{"formula": "MgMn₄N₅", "sg": "No. 87", "xc": "DFT (r2SCAN)", "shear modulus [GPa]": 146, "Young's modulus [GPa]": 358}